Computed values

Compound, Space group, System, Method, Remark, Result
clean Rh(111) surface, -, "Cl atom (in ClIn; bonded to In) of reacted InCl3 (split into ClIn (on Rh) and 2 × Cl (on Rh)), coverage 1.01 × 10¹⁴ cm⁻²", r2SCAN ΔSCF on r2SCAN+rVV10 geometries, "its lab check passed, but had no case like this; other products may be lower; a charge-transfer final state, so the main line may lie higher", Cl 2p3/2 core-level binding energy relative to EF (calibrated against one experimental peak) 197.96 eV
cyclo[CH2CH2CH2CH2CHCH] adsorbed on Si/Ti-terminated C54-TiSi2(131) (axes a < b < c), -, -, RPBE//rev-vdW-DF2, the same calculation in rev-vdW-DF2 missed its lab check, E_ads (negative if bound) -0.04 eV; formation energy ΔEf with respect to gaseous CH₄ and H₂ 5.98 eV
the gas-phase dissociative ionization e⁻ + SnFCl → SnF + Cl⁺ + 2 e⁻, -, -, PBE0-D3(BJ)//ωB97X-D3(BJ), not checked against measurements, "Eth (thermochemical, 0 K) 17.00 eV"
adsorbed Ru cluster of size n = 5 on Cu(111), -, unreacted adsorbed state, PBEsol, the same calculation in r2SCAN+rVV10 missed its lab check; its magnetic state differs between methods, energy of the heaped or upright form less the flat-lying form -0.12 eV
diamond (C), -, "substitutional Mg atom (Mg_C), q = +1, spin state 2S = 3", r2SCAN, -, magnesium–carbon distance for the 4 closest carbon neighbors 1.87 Å; Mg–C bond-stretching stiffness for each of the 4 C atoms closest to Mg 20.5 eV/Å²
amorphous 2:1:1 indium-gallium-zinc oxide, -, "Ga atom (bonded to 5 O; 4.00 Å from the defect) at an O vacancy (charge 0; the missing O was bonded to 2 In and 2 Zn; nearest metals In at 1.3 Å, In at 1.8 Å, Zn at 2.3 Å, Zn at 2.7 Å and Ga at 3.5 Å)", r2SCAN, not checked against measurements; a learned potential made the glass; includes a lasting rearrangement of the glass; with the core hole its sign may differ, "Ga 1s binding energy shift in the initial-state approximation, relative to the Ga mean in the pristine film -0.03 eV; initial-state gallium 1s core-electron binding energy minus that of the same atom without the defect -0.08 eV"
formation of the H⁺ fragment ion from gaseous HNiPr₂⁺ by neutral loss of (CH₃)₂CHNHCH(CH₂)CH₃, -, parent molecule: diisopropylamine, ωB97M-V//ωB97X-D3(BJ), not checked against measurements, ΔE of dissociation at 0 K 10.03 eV
dissociation of adsorbed BBB into adsorbed B2 and B on the Al/Co-terminated CoAl(110) surface, -, -, rev-vdW-DF2, this method missed its lab check; the saddle has no imaginary mode on a rigid slab, Ea from the adsorbed reactant 1.13 eV
bilayer of a-Al₂O₃ on top of a-SiO₂, -, "O vacancy (charge 0; 4.4 Å into the amorphous Al2O3 from the interface; nearest its centre are Al at 1.2 Å, Al at 1.6 Å and O at 2.2 Å) in a stack", PBEsol on HSE06 geometries, atoms' shifts narrowly missed their lab check; one small model of the interface; includes a wider rearrangement of the stack; atoms move off their sites, "defect-induced O 1s core-level binding-energy shift without final-state effects, for an individual atom 3.4 Å from the defect centre 0.46 eV; defect-induced Al 2p core-level binding-energy shift without final-state effects, for an individual atom 3.5 Å from the defect centre 0.08 eV; defect-induced ΔEB(O 1s) (initial state, one atom 3.5 Å from the defect center, lower of 2 distinct values there) 0.01 eV; defect-induced initial-state O 1s binding-energy shift for one atom 3.5 Å from the defect center (higher-valued of 2 site types at that distance) 0.08 eV; defect-induced Al 2p core-level binding-energy shift without final-state effects, for an individual atom 3.6 Å from the defect centre 0.27 eV"
H₂S/wz-ZnO(101̄0) (clean), -, "coverage 0.75 per nm², reacted: split into SH (on Zn) and H (on O), 1 S-H bond opened", HSE06-D3//r2SCAN+rVV10, not checked against measurements, "adsorption energy with surface reaction, referenced to the gas-phase molecule (exothermic negative) -2.02 eV"
Ge, -, "Ti interstitial (Tiᵢ), net magnetization 2 μB (q = +2), 3 μB (q = +1)", DD-r2SCAN + one-dimensional multiphonon theory with HSE06 coupling, "such values missed their lab check badly, and real capture can be far faster", "hole capture cross-section σp at 300 K via direct multiphonon emission, defect charge q = +1 before capture 7.5e-17 cm²"
Al-doped rutile TiO₂ with 2 Al replacing Ti and 1 O vacancy per 16 formula units, -, "most stable configuration found, (110)-oriented film at 50% of the strain needed to lattice-match MoO₂, Cm symmetry, axes of the ideal rutile cell (a ≤ b)", LDA, not checked against measurements; the rutile cell can't hold a distortion that may lower it; for one orientation of the dopants, unit-cell dimension a 4.625 Å; b 4.625 Å; lattice constant c 2.835 Å; formula-unit volume 30.32 Å^3; maximum lattice angle deviation from 90° 0.2 degrees
In + Pt system (two neutral atoms in free space), -, "unrestricted formalism, lowest electronic state obtained", scalar-relativistic Hartree-Fock, unlike r2SCAN's, difference between the numbers of majority- and minority-spin electrons at 0.5 Å 3; difference between the numbers of majority- and minority-spin electrons at 1 Å 3; difference between the numbers of majority- and minority-spin electrons at 1.1 Å 3; difference between the numbers of majority- and minority-spin electrons at 1.2 Å 3
chlorine in place of oxygen in a stack of (010)-oriented monoclinic HfO₂ between (110)-oriented molybdenum electrodes with 5.6 additional oxygen atoms per square nanometer, -, "N = 9.4×10¹³ cm⁻², m-HfO₂ site coordinated to 3 Hf, 10.1 Å from the electrode's outermost plane at interface 1", LAK, one site in one model; not checked against measurements, "defect formation energy at the electrode Fermi level, referenced to Cl₂ and O₂ molecules 5.44 eV"
a-Al₂O₃ with an OH site density of 7.2 sites/nm², -, "reaction AlMe3 → AlMe2* + Me* (AlMe3 = trimethylaluminium) at a full inhibitor layer of acetic acid (bound by AcOH + OH* → C2H3O2* + H2O; 5.4 per nm²), less one molecule per cell,, 1.11 nm² supercell", optB88-vdW//r2SCAN+rVV10, "not checked against measurements; from a constrained structure, not a true saddle; one patch of a glass that a learned potential made; the reference layer relaxed to a lower form; the slab has a lower form", "ΔE‡ relative to the separated reactants 0.78 eV; barrier height measured from the adsorbed state 2.29 eV; ΔE‡ shift of the TS level by the inhibitor (inhibited − uninhibited, best site on each) 1.96 eV"
amorphous InGaZnO4 (cooled at 3 K/ps), -, "O atom (bonded to 3 Ga; 3.21 Å from the defect) at an O vacancy holding one H (charge +1; as H on metal; the missing O was bonded to 2 In and 1 Zn; nearest metals Zn at 2.1 Å, In at 2.1 Å, In at 2.1 Å, Ga at 3.0 Å and Zn at 3.5 Å)", r2SCAN, such values missed their lab check; a learned potential made the glass, C_Q (e²qQ/h) of ¹⁷O 6.17 MHz; asymmetry parameter η of the electric field gradient tensor 0.44
an O vacancy in a stack of monoclinic HfO2(010) between W(110) electrodes, -, "6.3 Å from the electrode's outer plane at interface 1, in the monoclinic HfO2, at a site bonded to 3 Hf, 9.4×10¹³ per cm²", r2SCAN, one site in one model; another charge is nearly as low, "stable charge state for EF at the electrode Fermi level 1 e; Bader electron transfer from the defect to the electrode 0.24; shortest distance across the vacancy, Hf-Hf 3.43 Å"
"slab model of the orthorhombic Pca21 HfO₂ (001) surface (free-standing, 6 cation layers)", -, "polar along c, 1×2 in-plane supercell, 2 ion pairs adsorbed (OH⁻ on the positive side, H⁺ on the negative side), 2 substitutional indium on hafnium sites and 1 oxygen vacancy per 52 Å² supercell, dopants in the cation plane nearest the negative polar surface", one-shot HSE06 on r2SCAN+rVV10 orbitals and geometries, not checked against measurements, solution energy (taking up bixbyite In2O3 and giving off monoclinic HfO2) -0.233 eV per In
a regular Si-Si bond near the interface of SiO2 on Si(001) (model 3), -, "1.6 Å into the Si from interface 1, total charge +1, reaction: Si-H-Si → Si-Si + H on a nearby anion", r2SCAN + transition-state theory with a kT/h prefactor, one path at one site in one model; the products have a lower arrangement; not checked against measurements, log10(k_rev/s⁻¹) with zero-point energy correction at 125 °C 6.0; log10(k_rev/s⁻¹) with zero-point energy correction at 400 °C 9.1
a-WO₃ with 4.1 OH/nm² (W native oxide model), -, "reaction [C4H12NSi]H* + Ru(EtCp)2 → [C4H12NSi]Ru(EtCp)* + EtCpH (Ru(EtCp)2 = bis(ethylcyclopentadienyl)ruthenium) at a full inhibitor layer of bis(dimethylamino)dimethylsilane (bound by SiMe2(NMe2)2 + 2 H* → SiC4H13N* + C2H7N; 2.0 per nm²), less one molecule per cell,, cell footprint 1.46 nm², gas pressure set to 10 Pa", transition-state theory on r2SCAN+rVV10, not checked against measurements; a structure isn't fully relaxed; one patch of a glass that a learned potential made; with estimated vibrations, "log10(r_net / s⁻¹) per site at 150 °C, competing reactions neglected -29.7; log10(r_net / s⁻¹) per site at 250 °C, competing reactions neglected -24.3; log10(r_net / s⁻¹) per site at 350 °C, competing reactions neglected -20.5"
"initially clean, siloxane-terminated α-quartz SiO₂(0001) surface after adsorption of 4.9 HF molecules per nm²", -, 1.44 nm² surface cell, r2SCAN+rVV10, "a rebuilt layer, which a real surface needn't reach", "mean Bader charge on the unmodified surface, lifted O bonded to 1 added H -1.67 e; mean Bader charge on the modified surface, lifted O bonded to 1 added H -1.47 e; average length on the unmodified surface of the back bonds to Si that stay intact, for surface O later lifted and bonded to 1 added H 1.613 Å; mean intact O–Si back-bond length after modification for a raised surface O atom bound to 1 added H 1.604 Å"
clean Ru(0001) surface, -, "band of the Ru-C stretch of CH2 bonded to C and three Ru (mixed with the skeletal bend at Ru bonded to C and 9 Ru; one mode per cell) at the reacting site before the step Et* + H* → C2H6 (earlier: C2H6 dissociates at a bond to H), cell area 1.0 nm²", r2SCAN+rVV10, -, mean length of the bonds involved in the stretch 2.189 Å; bond-projected interatomic force constant in Cartesian coordinates 3.6 eV/Å²; participation of the named motion in the band 57 %
"tetragonal HfO₂:In,Nb (P42/nmc, 6.25% In and 6.25% Nb relative to all cations)", -, "fully relaxed Hf₂₈In₂Nb₂O₆₄ supercell, one special quasi-random structure", r2SCAN+rVV10, "the tetragonal cell is distorted, and is tetragonal only on average", effective coordination number of In 5.8; average first-shell bond length of In 2.160 Å; effective coordination number of Hf 6.6; average first-shell bond length of Hf 2.133 Å; effective coordination number of Nb 4.8; average first-shell bond length of Nb 1.949 Å
formation of the CHF₂OCH₂⁺/H⁻ ion pair in electron collisions with free CHF₂OCH₃ molecules, -, parent molecule: difluoromethyl methyl ether, CCSD(T)//ωB97X-D3(BJ), not checked against measurements, "Eth (thermochemical, 0 K) 11.26 eV"
Co_4 cluster on the clean MgO(100) surface, -, "lowest-energy structure found, unreacted with the surface", HSE06+D3(BJ)//r2SCAN+rVV10, the same calculation in r2SCAN+rVV10 missed its lab check; the program warned about an electronic state, Eb/n relative to isolated adatoms (positive = attractive) 0.64 eV; mean adsorption energy per atom relative to free atoms (positive = exothermic) 1.89 eV; splitting energy into 2-atom + 2-atom adsorbed clusters 1.55 eV
gaseous ZnHCl, -, name: chlorohydridozinc, binary-encounter-Bethe (BEB) theory on Hartree-Fock orbitals with an ωB97M-V threshold, not checked against measurements, peak electron-impact TICS 6.54 Å²; peak position of the electron-impact ionization cross section 72 eV
TaP, No. 109, "freestanding nanowire (growth direction [100], diameter 1.2 nm), Ta₁₂P₁₂ per period, 24 atoms in total", r2SCAN, "magnetic here, unlike the bulk, perhaps spuriously; functionals differ widely on its moments; not relaxed again in its lowest spin state; another spin state competes", max. site magnetic moment 0.63 μ_B; min. on-site moment μ_min (negative if antiparallel to μ_max) -0.38 μ_B; sum of local magnetic moments per 24-atom cell 0.40 μ_B
Gd-substituted wurtzite GaN (4.17% cation-site substitution), -, "fully relaxed Ga₄₆Gd₂N₄₈ supercell, one special quasi-random structure", LDA, not checked against measurements, ε⊥(0) relative to c at fixed strain 10.07; static relative permittivity εr along c at constant strain 11.17
gas-phase dissociative ionization e⁻ + MoCl2(NCMe) → MoCl(NCMe) + Cl⁺ + 2 e⁻, -, NCMe: acetonitrile, ωB97M-V//ωB97X-D3(BJ), not checked against measurements; a ground state's spin is unsure, "Eth (thermochemical, 0 K) 17.19 eV"
gaseous Sn(iPr)(NMe2)2, -, name: bis(dimethylamido)(isopropyl)tin, ωB97M-V without VV10//ωB97X-D3(BJ), -, total dipole moment 0.53 D
amorphous Ga-Zn oxide (Ga:Zn = 1:5), -, "O atom (bonded to 4 Zn; 3.13 Å from the defect) at an O vacancy (charge +2; the missing O was bonded to 4 Zn; nearest metals Zn at 1.9 Å, Zn at 2.4 Å, Zn at 2.7 Å, Zn at 2.8 Å and Ga at 3.1 Å)", LAK on r2SCAN geometries, such values missed their lab check; a learned potential made the glass; includes a lasting rearrangement of the glass, C_Q (e²qQ/h) of ¹⁷O -2.23 MHz
Ge-Si bond breaking by F⁻(aq) in SiGe modeled as a Ge(OH)₂F-SiH₃ cluster, -, "with 3 extra explicit water molecules and 1 M etchant, via an associative route", ωB97M-V/SMD//B3LYP-D4, "this method missed its lab check; in ωB97M-V/SMD it lies below a neighboring minimum, so is no barrier from that side", "Gibbs free energy change at 25 °C from the separated reactants to transition state 1 (Ge-F bond-forming step) 9.0 kJ/mol; TS3 free energy referenced to the free reactants (H transfer, 25 °C) 148.7 kJ/mol"